Calculated properties

Compound & Symmetry & System & Functional & Remark & Result \\
\hline
dissociation of adsorbed AlI$_{3}$ into AlI$_{2}$* and I* on Al-terminated NiAl(100) & - & - & rev-vdW-DF2 & it probably has a faster way to split & stretched Al-I bond length in the TS geometry (bond breaking) 3.27 Å; rigid-slab imaginary frequency at the first-order saddle point, given as a positive number 12 cm-1; q$_{Bader}$(ads) at the TS -1.46 e; ΔE$_{ZPE}$‡ for the forward reaction 0.00 eV \\
gallium zinc oxide (amorphous, 2 Ga per 1 Zn) & - & O atom (neighbours Ga at 1.83 Å (which has 4 O), Ga at 1.88 Å (5 O), Ga at 1.91 Å (4 O); 3.2 Å from the defect) at an O vacancy (charge 0; the missing O was bonded to 2 Ga and 1 Zn; nearest metals Ga at 1.5 Å, Ga at 1.6 Å, Zn at 3.3 Å, Ga at 3.3 Å and Ga at 3.5 Å), broadened by 1 eV, energy scale aligned to the experimental peak of ZnO & r2SCAN with half a core hole & not checked against measurements; a learned potential made the glass & O K-edge absorption intensity at the top of peak 1 of 3 (as a cross section) 0.90 Mb; oxygen K-edge photoabsorption cross section at peak 2 of 3 1.06 Mb; O K-edge absorption cross section at the 3rd of 3 peaks 1.12 Mb \\
α-quartz SiO$_{2}$(10$\bar{1}$0) surface with vicinal silanols at 7.6 per square nanometre & - & C atom (bonded to 3 H and Ga; one of 3 alike) of intact adsorbed GaMe3, at a coverage of 0.76/nm² & HSE06 ΔSCF on r2SCAN+rVV10 geometries & not checked against measurements & C 1s core-electron binding energy shift (ΔCEBE) from C attached to 3 H and one Ga in gaseous Me3Ga -0.62 eV \\
TS of the silylation RuCl4(g) + SiH2Cl2(g) → Ru(SiHCl2)Cl3(g) + HCl(g) & - & singlet reaction channel & ωB97X-D3(BJ) & - & Ru···Cl separation in the bond undergoing cleavage 2.40 Å; Mayer bond order for the Ru-Cl bond being cleaved 0.82; H···Si separation in the bond undergoing cleavage 1.96 Å; Mayer bond order for the H-Si bond being cleaved 0.21; Ru-Si distance (forming bond) 2.37 Å; BO_Mayer(Ru–Si) of the forming bond 0.75 \\
HfSiO4 & I41/amd & La on Hf's site next to a vacancy of O, charge -2, spin 1/2, about Cs symmetry, nucleus: O with 1 Si at 1.70 Å and 2 Hf at 2.09 to 2.28 Å, 2.28 Å from the atom with the most spin & PBEsol on HSE06 geometries & - & ¹⁷O A$_{iso}$ 8.59 MHz; A$_{dip}$(¹⁷O) (A∥ = A$_{iso}$ + 2A_dip) 0.59 MHz; quadrupolar coupling constant χ of oxygen-17 -2.08 MHz; Voronoi atomic spin population ρ 0.008 electrons \\
monoclinic ZrO$_{2}$ & P2$_{1}$/c, no. 14 & La-for-Zr substitution paired with a Nb-for-Zr substitution (LaZr–NbZr), charge -1, spin 1/2, about C1 symmetry, nucleus: Zr with 7 O at 2.06 to 2.27 Å, 3.4 Å from the atom with the most spin & PBEsol on HSE06 geometries & hardly checked against measurements for such a metal; the isotropic part lacks core polarization & Zr-91 spin-dipolar hyperfine constant A$_{dip}$ (A∥ = A$_{iso}$ + 2A_dip) -0.66 MHz \\
HfZrO4 & Pc & C on O's site next to La on Zr's site, polar orthorhombic phase, Hf and Zr in alternate (001) planes, charge +1, at a 4-fold site of O, C1 symmetry, local vibrational mode: the only one & RPBE at r2SCAN's lattice & its lab check passed, but had no case like this; the structure may be metastable in r2SCAN & harmonic frequency ω 852 cm-1 \\
Ir in place of one Al atom 2.8 Å below the Al-terminated RuAl(100) surface & - & - & r2SCAN+rVV10 on rescaled rev-vdW-DF2 geometries & the same calculation in rev-vdW-DF2 missed its lab check on pure metals & substitution energy E$_{sub}$ (Ir on the Al site, elemental solid reference states) 2.30 eV; energy of segregation from the corresponding site 5.8 Å deep to this site (negative if favorable) -0.03 eV \\
amorphous InGaZnO_x (In/Ga/Zn molar ratio 10/1/1) & - & O atom (bonded to 3 In and 1 Zn; 3.01 Å from the defect) at an O vacancy holding one H (charge -1; as H on metal; the missing O was bonded to 2 In and 1 Ga; nearest metals In at 1.6 Å, In at 2.1 Å, Ga at 2.4 Å, Zn at 3.6 Å and In at 3.9 Å) & DFT-r2SCAN & such values missed their lab check; a learned potential made the glass; it may ionize in a larger cell; metals trap two of the electrons, and in HSE06 such forms are almost never as stable as charge +1 & NQCC C_Q for ¹⁷O 2.12 MHz; electric-field-gradient (EFG) asymmetry η 0.85 \\
gaseous H2S & - & name: hydrogen sulfide & binary-encounter-Bethe (BEB) theory on G0W0 levels//ωB97X-D3(BJ) & this method missed its lab check & peak electron-impact total ionization cross section (TICS) 4.68 Å² \\
reaction Ti(N(CH3)2)2(NH2)(Cp)* → Ti(HN(CH3)2)(N(CH3)2)Cp(NH)* on N/Ti-terminated TiN(100) & - & - & harmonic transition-state theory on rev-vdW-DF2 & this method missed its lab check on barriers; further bonds break past the saddle & log10 k$_{f}$(200 °C) in s⁻¹ -3.6; log10 k$_{f}$(300 °C) in s⁻¹ -0.8; log10 k$_{f}$(400 °C) in s⁻¹ 1.2; log10(k$_{rev}$/s⁻¹) at 300 °C 2.7 \\
antipolar orthorhombic (Pbca) Hf$_{0.5}$Zr$_{0.5}$O$_{2}$ doped with 18.8 cat.% Ho, charge-compensated by oxygen vacancies on 4.69% of the O sites & - & 0 GPa, Hf$_{13}$Zr$_{13}$Ho$_{6}$O$_{61}$ quasirandom supercell, single configuration & r2SCAN+rVV10 & the antipolar phase is strongly distorted; a more distorted form of the stress-free antipolar phase is lower & effective coordination of Ho atoms 6.6; mean bond length around Ho 2.291 Å; effective coordination of Hf atoms 6.5; mean bond length around Hf 2.128 Å; effective coordination of Zr atoms 6.6; mean bond length around Zr 2.141 Å \\
amorphous InGaZnO_x (In/Ga/Zn molar ratio 2/1/2) & - & O atom (bonded to 1 In and 3 Zn; 3.28 Å from the defect) at an O vacancy (charge 0; the missing O was bonded to 1 In, 1 Ga and 1 Zn; nearest metals Ga at 1.7 Å, Zn at 1.8 Å, Zn at 2.6 Å, In at 2.9 Å and Ga at 3.7 Å) & DFT-r2SCAN & such values missed their lab check; a learned potential made the glass & NQCC C_Q for ¹⁷O -2.79 MHz; electric-field-gradient (EFG) asymmetry η 0.39 \\
GaInZnO$_{4}$ & R3m, no. 160 & Sb-for-Zn substitution (SbZn), ordered model, q = +3, n$_{def}$ = 1×10²⁰ cm⁻³, without phonon-carrier scattering & r2SCAN + T-matrix and Boltzmann transport & this method missed its lab check on dopants that give free carriers; the real, disordered material conducts heat much less well & average mass-only phonon-defect scattering rate at 1.5 THz 0.60 ns⁻¹ \\
Pt$_{2}$Si & I4/mmm, no. 139 & isolated [110] wire in vacuum, 0.8 nm in diameter,, wire stoichiometry Pt$_{12}$Si$_{6}$, 18 atoms in the 1D unit cell & RPBE on rescaled r2SCAN geometries & this method missed its lab check on elements' work functions & work function 4.84 eV \\
elementary step Mo(acac)3* → Mo(CH$_{3}$C(O)CC(CH$_{3}$)O)(acac)2* + H* on Mo(110) with 1.1 acac nm⁻² preadsorbed & - & 1.75 nm² cell, acac: acetylacetonate & harmonic transition-state theory on optB88-vdW//rev-vdW-DF2 & the same calculation in rev-vdW-DF2 missed its lab check on clean surfaces' barriers; the layer rearranges into a higher form than its reference, and a lower one may exist; the search may have missed a lower arrangement of the layer; may be too fast, as any rise to the separated fragments isn't counted & log10 k$_{f}$(200 °C) in s⁻¹ 10.4; log10 k$_{f}$(300 °C) in s⁻¹ 11.0; log10 k$_{f}$(400 °C) in s⁻¹ 11.4; base-10 logarithm of the reaction probability per incident gas molecule at 300 °C, if not blocked by the layer 0.0 \\
GaN(0001) with every outermost Ga singly capped (NH$_{2}$:NH$_{3}$ = 3:1) & - & etch step *Ga + *NH2 + HF(g) + HF(g) → *Ga-F + HF(g) + NH3(g) (HF turning NH2 into NH3, with a second HF as the proton's relay), cell area 1.05 nm² & r2SCAN+rVV10 & not checked against measurements; a barrierless path may exist; a higher saddle may lie on the way; the polar slab has an unscreened field; the saddle covers only a later part of the step; the saddle covers only part of the step & reverse reaction barrier with the products still adsorbed 0.27 eV \\
the gas-phase dissociative ionization e⁻ + Hf(EtCp)(NMe2)2 → Hf(EtCp)(NMe2) + NMe2⁺ (rearranged) + 2 e⁻ & - & - & ωB97M-V//ωB97X-D3(BJ) & not checked against measurements; spin-contaminated & thermodynamic threshold energy at 0 K 9.67 eV \\
monoclinic HfO$_{2}$ & - & S-for-O substitution paired with a Sc-for-Hf substitution (SO–ScHf), charge 0, spin 1/2, on the O site with 3 Hf at a mean 2.08 Å, about C1 symmetry, nucleus: Sc with 6 O at 2.06 to 2.39 Å and 1 S at 2.41 Å, part of the defect, 2.41 Å from the atom with the most spin & DD-PBE0 on HSE06 geometries & this charge is never the stable one & Voronoi atomic spin population ρ 0.017 electrons \\
diamond-cubic Ge & - & P on a lattice site paired with the vacancy (PGe–VGe), at the measured lattice, charge -2, spin 1/2, about Cs symmetry, nucleus: P with 3 Ge at 2.38 Å, part of the defect, 3.62 Å from the atom with the most spin & DFT-HSE06 & probably depends on the cell's size; sensitive to the k-mesh & Voronoi atomic spin population ρ 0.006 electrons; N$_{d}$↑ − N$_{d}$↓ in the atom's PAW sphere 0.001 electrons \\
In_i near the amorphous SiO$_{2}$/amorphous InGaZnO$_{4}$ interface, model 2 & - & 3.7 Å deep in the amorphous SiO$_{2}$ measured from interface #2, number of O bonds 4 for charge +3 e and 1 for charge +1 e & DFT-HSE06 & one site in one model; includes a wider rearrangement of the stack; not converged with the cell's size; an unsure charge correction; this method missed its lab check & ε(+3/+1) − E$_{VBM}$, a-InGaZnO$_{4}$ 2.62 eV; conduction band minimum of amorphous InGaZnO$_{4}$ minus the (+3/+1) charge transition level 0.00 eV; ε(+3/+1) − E$_{VBM}$, a-SiO$_{2}$ 3.55 eV; conduction band minimum of amorphous SiO$_{2}$ minus the (+3/+1) charge transition level 3.92 eV \\
wurtzite AlN & P6$_{3}$mc, no. 186 & B-for-Al substitution paired with a Li-for-Al substitution (BAl–LiAl), charge -2, C1 symmetry, local vibrational mode: the only one, mainly a stretch of N-B & DFT-r2SCAN & may lie within the host's longitudinal optical band & harmonic vibrational frequency shift on substituting ¹⁰B for the defect's ¹¹B 17.6 cm-1 \\
surface reaction (CH3)2NNH2(ads) → N(CH3)2(ads) + NH2(ads) on CO-covered Ru(0001) (9.8 CO per nm²) & - & in-plane cell area 1.02 nm² & harmonic transition-state theory on r2SCAN+rVV10//rev-vdW-DF2 & the same calculation in rev-vdW-DF2 missed its lab check on clean surfaces' barriers; the layer rearranges into a higher form than its reference, and a lower one may exist; may be too fast, as any rise to the separated fragments isn't counted & log10 k$_{f}$(200 °C) in s⁻¹ 2.0; log10 k$_{f}$(300 °C) in s⁻¹ 4.0; log10 k$_{f}$(400 °C) in s⁻¹ 5.4 \\
Ta$_{5}$N$_{6}$ & P6$_{3}$/mcm, no. 193 & interstitial Fe atom (Fe$_{i}$) & RPBE on r2SCAN geometries & not checked against measurements & heat of solution of Fe from bulk iron 2.72 eV \\